Computed values

supported Ta_5 cluster on a single layer of WS₂, without surface reaction | GGA-PBEsol (remark: the same calculation in r2SCAN+rVV10 missed its lab check; the flat form isn't level) | energy of the heaped or upright form less the flat-lying form -2.05 eV
orthorhombic GeAsSe in Pnna, No. 52, Oᵢ, chemical potentials referenced to the elemental phases | HSE (remark: a lower state may be missing; not checked against measurements) | formation energy (E_F = E_g/2) -0.63 eV | ground-state defect charge for E_F − E_V = E_g/2 0.00 e | formation energy in the 0 charge state with the Fermi level at the valence band maximum -0.63 eV | formation energy in the -2 charge state with the Fermi level at the valence band maximum 3.49 eV
aqueous [Fe(CN)6]⁴⁻, octahedral, singlet, ligand bound by 6 C; ligand, in any protonation state: cyanide | B3LYP-D4/C-PCM with no outer waters | largest harmonic wavenumber 2180 cm-1
pair of neutral P and Mo atoms in vacuum, b = 0 trajectory on the lowest electronic state found, as a function of relative translational energy | scalar-relativistic CCSD(T) (remark: not checked against measurements) | distance of closest approach r_0 at E = 3000 eV 0.3584 Å
initially bare Ir(100), after adsorbing 27.2 H per nm², reaction 1/2 H2(g) → H(surface), 1.18 nm² cell | RPBE//r²SCAN+rVV10 (remark: r2SCAN+rVV10 missed its lab check) | cumulative average reaction energy up to this coverage, starting from zero -0.30 eV | mean differential reaction energy over the coverage step from 20.4 per nm² to this coverage 0.04 eV
amorphous SiO2 with 4.1 OH per nm², etch step (*O)2SiF2 + HF(g) → (*O)SiF3 + *OH (HF breaking the Si-O back bond, with a neighbouring group of the surface as the proton's relay; once the site has reacted with 1 HF), at a site where one Si atom starts bonded to F at 1.57, F at 1.57, O at 1.61, O at 1.61 Å, 1.45 nm² cell | ωB97M-V//r²SCAN+rVV10 (remark: not checked against measurements; one patch of a glass that a learned potential made; one site of one small amorphous model; the surface is metastable, as it has a lower form) | adsorption energy of the reactant in the initial state, negative when bound -0.73 eV | E(product) − E(separated reactants) -0.58 eV
amorphous HfO2 on amorphous In3GaZn2O8, Zn atom (bonded to 3 O at 1.87 to 2.06 Å and 1 N at 1.94 Å; bonded to the added N; 1.3 Å into the amorphous In3GaZn2O8 from the interface) at N on O's site with added H (charge +2; 1.6 Å into the amorphous In3GaZn2O8 from the interface) in a stack | r²SCAN ΔSCF on HSE06 geometries (remark: atoms' shifts narrowly missed their lab check; one small model of the interface; includes a wider rearrangement of the stack; a lower structure may be missing) | Zn 2p BE shift vs. the same atom without the defect 0.08 eV
amorphous Ga₂O₃, O atom (neighbours Ga at 1.81 Å (which has 4 O), Ga at 1.84 Å (5 O), Ga at 1.90 Å (5 O)), pristine, quenched model 1, 1 eV broadening, energies calibrated against the measured ZnO peak | r²SCAN with half a core hole (remark: such values missed their lab check; a learned potential made the glass) | onset energy of the oxygen K-edge NEXAFS spectrum at the 0.25 Mb level 533.35 eV | centroid energy of the O K-edge absorption spectrum between 528 and 548 eV 539.74 eV | E_peak (O K-edge XAS, peak 1 of 2) 535.6 eV | photon energy of O K-edge absorption peak 2 of 2 542.1 eV
Si in Fd-3m, cleavage on the (110) plane, cut between atomic planes 1.92 Å apart | r²SCAN+rVV10 on r²SCAN geometries (remark: not checked against measurements) | relaxed work of separation W_sep in the 1×1 surface cell (both surfaces combined) 3.73 J/m^2 | unrelaxed cleavage energy (total for both faces) 4.17 J/m^2 | rigid-block cohesive strength estimated at the separation of maximum traction in r2SCAN 26.1 GPa
tungsten substituting for a single silicon atom 3.5 Å beneath the nickel-terminated (100) surface of delta-Ni₂Si, axes chosen so that b < a < c | r²SCAN+rVV10 on rescaled rev-vdW-DF2 geometries (remark: the same calculation in rev-vdW-DF2 missed its lab check on pure metals; the clean slab may be magnetic; metastable, as a structure with a displaced host atom lies lower) | E_sub (W replacing Si, solid W and Si as references) 2.96 eV
electron-induced dipolar dissociation of gaseous ZrFCl₃ into F⁻ and ZrCl₃⁺ | ωB97M-V//ωB97X-D3(BJ) (remark: not checked against measurements) | reaction threshold energy from thermochemistry at 0 K 11.03 eV
a-InGaZnO₄, reaction Zn-O + H2O → Zn-OH + H-O of one molecule with one Zn-O bond, at one 1.89 Å bond picked as typical, with the attacked Zn bonded to 4 O, and the leaving O to 2 Ga and 1 Zn at angles of 114° and 128° to the bond, at the transition state | r²SCAN+rVV10 (remark: a learned potential made the glass; other bonds change too; the attacked bond doesn't fully break) | Bader charge on Zn at the site of attack 1.27 e | Bader effective charge of the departing O atom -1.28 e | atoms-in-molecules (AIM) net charge of the molecule's oxygen -1.27 e | net Bader charge on the transferring H 0.62 e
cubic Mo in Im3̄m, No. 229, Hf on Mo's site at the 1/2⟨111⟩ 71° mixed dislocation, Burgers vector b = 1/2⟨111⟩, ξ = ⟨111⟩, glide on (110), linear defect density of 1 per 8.1 Å | r²SCAN on PBEsol geometries (remark: this method missed its lab check in other metals) | dislocation binding energy E_b (E_b > 0 means attraction) 0.65 eV
amorphous In-Ga-Zn oxide (In:Ga:Zn = 4:1:1), In atom (bonded to 5 O; 3.50 Å from the defect) at interstitial H (charge -1; as a hydroxyl; nearest metals In at 2.5 Å, Zn at 2.6 Å, In at 2.7 Å, In at 2.7 Å and In at 3.0 Å) | r²SCAN (remark: not checked against measurements; a learned potential made the glass; it may ionize in a larger cell; metals trap two of the electrons, and in HSE06 such forms are almost never as stable as charge +1; without the cell's charged background, about 0.2 eV higher per unit of positive charge; with the core hole its sign may differ) | initial-state contribution to the In 1s binding energy shift from the average over In atoms in the defect-free film -0.41 eV | change in the atom's initial-state In 1s binding energy on introducing the defect -0.05 eV
2H-phase WS₂ (P63/mmc) with 3.12% Nb-for-W substitution (dopant concentration 5.7×10²⁰ cm⁻³), neutral dopants periodically arranged in the layered bulk, cell fixed to the undoped r2SCAN+rVV10 one, spin-orbit interaction omitted | r²SCAN on r²SCAN+rVV10 geometries (remark: not checked against measurements) | rigid-band Fermi energy measured downward from the valence band edge of the dopant-free host at matched hole density 0.357 eV | rigid-band density of states at the Fermi level of the undoped host at the same hole concentration 2.6e+21 per eV per cm³
ZrCl₄ on hydroxylated m-HfO₂ (1̄11) with 2.3 on-top OH, 2.3 bridging OH and 2.3 co-adsorbed H₂O molecules per nm², molecular adsorption, coverage 0.76 nm⁻² | r²SCAN+rVV10 (remark: not checked against measurements; a bond of the surface opens) | adsorption energy E_ads (negative = exothermic) -2.78 eV
amorphous In-Ga-Zn-O (In:Ga:Zn = 1:3:2), Ga atom (bonded to 4 O at 1.83 to 1.91 Å), non-defective cell, melt-quench realization 1 | r²SCAN (remark: such values missed their lab check; a learned potential made the glass) | ⁷¹Ga quadrupole coupling C_Q (eQV_zz/h) -15.4 MHz | quadrupolar asymmetry parameter η_Q 0.85
transition state of the gas-phase oxidative addition Rh(acac)(CO) + H2O → RhH(acac)(OH)(CO), singlet path; acac: acetylacetonate | ωB97X-D3(BJ) | breaking O–H bond length 1.54 Å | Mayer bond index of the breaking O···H bond 0.28 | bond-forming Rh···O distance 2.01 Å | Mayer bond order of the forming Rh-O bond 0.72 | bond-forming Rh···H distance 1.53 Å | Mayer bond order of the forming Rh-H bond 0.75
Sc-doped polar orthorhombic Hf₀.₅Zr₀.₅O₂ (Pca2₁) with Sc on 6.25% of cation sites and charge-compensating vacancies on 1.56% of O sites, in-plane cell vectors of the polar phase's (001) plane scaled by -3% biaxial strain, own orientation of lowest energy, one special quasi-random Hf₁₅Zr₁₅Sc₂O₆₃ cell | HSE06 on r²SCAN+rVV10 geometries (remark: not checked against measurements) | calculated energy gap (counting any defect levels) 5.06 eV
the reactant complex of the gas-phase protolysis NbCl5 + N2H4 → Nb(NH2NH)Cl4 + HCl, singlet | ωB97M-V//ωB97X-D3(BJ) (remark: not checked against measurements) | enthalpy relative to the separated reactants at 298 K -118.2 kJ mol⁻¹
non-crystalline SiC hydrogenated to 42 at.% H (cell formula Si₄₀C₄₄H₆₀), reaction Si-H + HCl → Si-Cl + H2 of one molecule with one Si-H bond, at one 1.49 Å bond picked for a low transition state, with the attacked Si bonded to 1 H and 3 C, and the leaving H to 1 Si, before the molecule comes | r²SCAN+rVV10 (remark: the glass is a bond-switching model) | Bader charge on Si at the site of attack 2.72 e | Bader effective charge of the departing H atom -0.67 e
h-BN in P6₃/mmc, No. 194, Al_B, at the measured lattice, charge 0, atom: N with 2 B at 1.41 Å and 1 Al at 1.75 Å, 1.7 Å from the defect | r²SCAN | net Bader charge on N in the ground state -2.25 e | defect-induced change in the Bader charge on nitrogen -0.03 e
HfZrO4 in Pc, vacancy of Hf next to a vacancy of O, polar orthorhombic phase, Hf and Zr in alternate (001) planes, charge -1, spin 1/2, on the O site with 2 Hf and 1 Zr at a mean 2.11 Å, about C1 symmetry, nucleus: Hf with 8 O at 2.05 to 2.70 Å, 2.7 Å from the atom with the most spin | PBEsol on HSE06 geometries (remark: this charge is never the stable one; the isotropic part lacks core polarization) | ¹⁷⁷Hf isotropic hyperfine parameter a_iso -6.42 MHz | ¹⁷⁷Hf anisotropic hyperfine parameter b (A∥ = a + 2b) -0.22 MHz
gaseous Ti(MeCp)Cl3, name: trichloro(methylcyclopentadienyl)titanium | ωB97M-V//ωB97X-D3(BJ) | positive-ion energy change on relaxing from the neutral's geometry -0.40 eV | change in anion energy upon geometry optimization from the neutral structure -0.48 eV